DFT results

Calculations on LiCrV2O6 (space group C2/c) with DFT (PBE) yield an atomic volume of 11.2 Å^3/atom. Calculations on cubic Rb$_3$Sb with r²SCAN+rVV10 yield an atomic volume of 41.8 Å^3/atom. With r2SCAN meta-GGA, we obtain for U$_2$Cs$_2$O$_7$ (space group C2/m) an atomic volume of 19.9 Å^3/atom. With r²SCAN+rVV10, we obtain for NbReO5Cl2 (space group Cm) an atomic volume of 17.8 Å^3/atom. Calculations on BiAg$_5$Se$_4$ (space group P2/m) with r²SCAN+D4 yield an atomic volume of 22.4 Å^3/atom. With r2SCAN meta-GGA, we obtain for orthorhombic CsSnBr3 (space group Pnma) an atomic volume of 39.1 Å^3/atom. Calculations on AuCs$_2$Br (space group R-3m) with r²SCAN+rVV10 yield an atomic volume of 46.4 Å^3/atom. Calculations on Pt$_3$Rb$_2$Te$_4$ (space group Fmmm) with r²SCAN+rVV10 yield an atomic volume of 30.9 Å^3/atom.